DFT results

tetragonal AuMoV2 (space group P4/mmm), at the lattice parameters of Ti2MoAu
functional: mBEEF
density of states within about 0.2 eV of the Fermi energy: 1.181 states/eV per atom
mean magnitude of the group velocity on the Fermi surface: 2.486 10⁵ m/s

orthorhombic C2SiV (space group Pmn2_1), at the lattice parameters of WSiC2
functional: LAK
density of states within about 0.2 eV of the Fermi energy: 0.395 states/eV per atom
degree of spin polarisation around EF: 92.53 %
largest atomic spin magnetic moment: 1.010 μ_B

cubic LaPt3 (space group Pm-3m), at the lattice parameters of LaSn3
functional: DFT-PBEsol
density of states within about 0.2 eV of the Fermi energy: 0.929 states/eV per atom
Drude plasma energy ħω_p averaged over directions: 3.936 eV
ρ0λ averaged over transport directions: 16.76 10⁻¹⁶ Ω m²

hexagonal B2InSeZr4 (space group P-6m2)
functional: DFT-r2SCAN
density of states within about 0.2 eV of the Fermi energy: 0.433 states/eV per atom

orthorhombic GeSi4Sn3 (space group Cmm2), under biaxial strain of +3% in the (001) plane
functional: DFT-r2SCAN
density of states within about 0.2 eV of the Fermi energy: 0.017 states/eV per atom
strain-induced change in total energy: 16.19 meV per atom
avg. in-plane stress (+ = tension): 3.252 GPa

cubic AuIn2 (space group Fm-3m), uniaxial strain ∥ [111]: -1.6%
functional: MS1
density of states within about 0.2 eV of the Fermi energy: 0.324 states/eV per atom
mean magnitude of the group velocity on the Fermi surface: 11.87 10⁵ m/s
strain-induced change in total energy: 0.004 meV per atom
uniaxial tensile stress (negative in compression): -0.788 GPa

Ga2Al3PBi4 (space group R3m), on the lattice of Ga2Al3PSb4
functional: DFT-PBEsol
density of states within about 0.2 eV of the Fermi energy: 0.086 states/eV per atom

orthorhombic CoHfNiZr (space group Amm2), under biaxial strain of +1% in the (001) plane
functional: SCAN+rVV10
density of states within about 0.2 eV of the Fermi energy: 0.792 states/eV per atom
mean magnitude of the group velocity on the Fermi surface: 3.014 10⁵ m/s

triclinic As2GeIn2Sn (space group P1)
functional: TASK
density of states within about 0.2 eV of the Fermi energy: 0.122 states/eV per atom

tetragonal C2CrMoTaV (space group P4mm), uniaxial strain ∥ [110]: -1%
functional: DFT-r2SCAN
density of states within about 0.2 eV of the Fermi energy: 0.504 states/eV per atom
strain-induced change in total energy: 2.174 meV per atom
uniaxial tensile stress (negative in compression): -5.879 GPa

cubic InNi4Zr (space group F-43m)
functional: r2SCAN+rVV10
density of states within about 0.2 eV of the Fermi energy: 0.819 states/eV per atom

rhombohedral Y2Zn2Zr3 (space group R3m), at the lattice parameters of La2Zr3Zn2
functional: DFT-PBEsol
remark: doubtful: the average over energy may be far from the value at the Fermi level itself, and can even change the other way
density of states within about 0.2 eV of the Fermi energy: 0.699 states/eV per atom